Computed values

We ran LDA on the point defect Se_I in demicheleite-(I) (bismuth sulfoiodide) (#62) (1-in-8 replacement) (remark: doubtful: it includes the strain energy of another functional's geometry) and found that its substitution energy is 2.04 eV.